Formula; Space group; Method; Energy above the convex hull [meV/atom]; Crystal binding energy relative to isolated atoms [eV/atom]; ρ_calc [g cm⁻³]; Energy of formation including the spin-orbit interaction [eV/atom]
GeHTe; P1̄; r2SCAN+rVV10; 63; 2.95; 4.72; 0.020